Simulation summary

Crystal & Symmetry & System & Functional & Remark & Result \\
\hline
formation of Ta(CH3O)4(HCHO) and OH from Ta(CH3O)5 and a free O atom via gas-phase abstraction & - & - & ωB97X-D3(BJ) & - & entropy of reaction at 298 K and 1 bar 30.1 J/(mol K); zero-point vibrational energy contribution to the heat of reaction -16.1 kJ mol⁻¹ \\
protonolysis reaction ScCl2I(g) + HI(g) → ScClI2(g) + HCl(g) & - & - & ωB97X-D3(BJ) & - & r(Sc–I) for the bond formed in the first product 2.61 Å; Mayer bond index for the Sc-I bond formed in the first product 1.18; net atomic charge of Sc in the first product by Hirshfeld partitioning 0.54 e; length of the new hydrogen–chlorine bond in the second reaction product 1.28 Å; Mayer bond order of the new H-Cl bond in the second product 0.99 \\
aqueous Si-O scission with F⁻ as the etching species (Si(OH)2F-OSiH3 cluster for SiO2) & - & no further explicit waters, etchant at 1 mol/L, associative path & PBE0-D3(BJ)/SMD//B3LYP-D4 & this method missed its lab check; the change with temperature is unreliable; with so few waters the barrier may be far off & log₁₀(k_TST/s⁻¹) per bond (80 °C, [etchant] = 1 M) 3.2 \\
Cl_i defect in amorphous In-Ga oxide, cation ratio In:Ga = 1:1 & - & mean over sites & HISS & a learned potential made the glass; not checked against measurements; a lower hop is often missed; one hop doesn't show how mobile it is & lowest single-hop migration barrier of Cl, charge -1 1.55 eV \\
wurtzite gallium nitride & - & Mn–Be defect pair (Mn_{Ga}–Be_{i}), in its lowest form at each charge & r²SCAN & the pair may not be bound; one charge would lose its carrier to a band; not checked against measurements & ε(2+/3+) − E_v -0.01 eV; pressure coefficient of ε(+3/+2) − E_V 1 meV/GPa; pressure coefficient of the energy separation from the (+3/+2) level up to the CBM 35 meV/GPa \\
diffusion of the pair of substitutional Cl and a vacancy on Ru sites along the Σ5 (210)[001] symmetric tilt grain boundary in CsCl-type RuAl & - & - & GGA-PBEsol & not checked against measurements; may depend on the cell's width & migration energy along [001] 1.90 eV; lowest-direction migration energy relative to bulk -0.46 eV; migration barrier in the easiest direction minus the bulk's, plus the segregation energy -2.28 eV \\
PtAl2 (platinum dialuminide) & Fm-3m & La diffusion via vacancies, on Al's site, paired with a vacancy of Al & r²SCAN & - & q_Bader(La) at the transition state 1.62 e; magnetic moment of La at the transition state 0 μ_B; relaxation volume at the saddle point 2.5 Å^3; minimum La-Pt distance at the transition state 2.86 Å; minimum La-Al distance at the transition state 3.34 Å \\
regular Ge-Ge bond with an added O atom near the nitrided GeO2/Ge(001) interface & - & 1.1 Å into the Ge from interface 2 & HISS & one site in one model; the defect moves or rebonds away from this site; not checked against measurements & binding energy with respect to atomic O (positive = exothermic binding), q = 0 → 0 4.82 eV; dissociation energy to release a free O atom with the Fermi level at the VBM of Ge (positive if bound) 4.82 eV; binding energy relative to an isolated O atom with the Fermi level at Ge midgap (positive = bound) 4.82 eV; energy required to remove O as a free atom with E_F at the bottom of the Ge conduction band 4.82 eV \\